Simulation summary

| formula | space group | case | method | remark | surface energy per unit area [J m⁻²] |
|---|---|---|---|---|---|
| AgAuCa4N2(010) slab | #38 | 8.8-Å-thick slab | PBEsol | - | 1.14 |
| CoW(11-20) slab | #166 | 4.0-Å-thick slab | r²SCAN | - | 2.62 |
| AlIn3As2Sb2(11-20) slab | #156 | 8.8-Å-thick slab | r²SCAN | - | 0.35 |
| Sn2Ge3SeTe4(11-20) slab | #160 | 4.3-Å-thick slab | SCAN+rVV10 | doubtful: it includes the strain energy of another functional's geometry | 0.34 |
| Pd3ZnIn2 | P4/mmm | (101) surface, 9.0 Å film | r²SCAN | - | 1.34 |
| Nb3SiN(110) slab | #63 | 6.3-Å-thick slab | HSE06 | doubtful: it includes the strain energy of another functional's geometry | 2.49 |
| Pd8Fe2Cr(100) slab | #12 | 13.2-Å-thick slab | PET-OMat-S (machine-learned potential) | not the ground state | 1.73 |
| LaY5Sb6 | C2/m | (010) surface, 19.6 Å film | optPBE-vdW | doubtful: it includes the strain energy of another functional's geometry | 1.17 |
| Ti4MnRh3 | P4/mmm | (110) surface, 4.2 Å film | PET-OMat-S (machine-learned potential) | - | 1.92 |
| ScTiCu4Al2 | I41/amd | (110) surface, 8.6 Å film | PBEsol | - | 1.87 |
| VMgO3(010) slab | #63 | 10.1-Å-thick slab | HSE12s | doubtful: it includes the strain energy of another functional's geometry | 0.84 |
| SrLaGa2 | P21/m | (010) surface, 4.3 Å film | PBEsol | - | 0.88 |
| LaCN2F(100) slab | #63 | 7.7-Å-thick slab | LDA | doubtful: it includes the strain energy of another functional's geometry | 0.79 |
| L12 Ni3Pt(311) slab | - | 5.4-Å-thick slab | PBEsol | - | 2.57 |
| AgTaS2(10-10) slab | #194 | 8.5-Å-thick slab | r²SCAN | - | 1.05 |
| V5Ti(100) slab | #65 | 4.3-Å-thick slab | PBEsol | - | 2.46 |